HSE06 predicts that Sn$_{2}$YO$_{3}$Cl [P4/nmm, No. 129] has a calculated E$_{g}$ (direct) of 2.65 eV.

r2SCAN+rVV10 gives Cs$_{18}$O$_{4}$Te$_{3}$ [P2$_{1}$/m, No. 11] a mass density of 3.83 g/cm³, a cohesion energy of 2.37 eV/atom and an electronic density of states at the Fermi level N(E$_{F}$) of 0.095 per eV per atom.